Calculated properties

compound	symmetry	theory	remark	E_mix (ref. Ti4Mo5 and Ta4Mo5, both Fmmm) [meV/atom]
Ta-Ti-Mo compound Ta2Ti2Mo5	No. 42	SCAN+rVV10	doubtful: it includes the strain energy of another functional's geometry	2.629